Computed values

Task: estimate the PET-OMat-S+D3(BJ) (machine-learned potential) result for Al1 Mg1 Sb1 Te1 (Cm, #8).
Answer: incompressibility 44 GPa